Calculated properties

Task: estimate the optB86b-vdW result for a stack of two identically oriented BN monolayers gliding from the Ab Bc to the Ab Ca arrangement (biaxial strain of +1%, stacking sequence read from the bottom up, capital letters denote anions) (remark: not checked against measurements; sensitive to the choice of valence shells).
Answer: shear domain-wall energy per unit length in the FK model 0.726 eV/nm, energy per unit length of a tensile strain soliton (FK model) 1.144 eV/nm and Frenkel–Kontorova soliton width for a tensile wall 10.45 nm